Calculations on triclinic WLu₂Y₄O₁₂ (P1̄, No. 2) with HSE06 (remark: doubtful: it includes the strain energy of another functional's geometry) yield an alloy formation enthalpy from the R3̄ parent compounds Y₆WO₁₂ and Lu₆WO₁₂ of -0.024 meV/atom.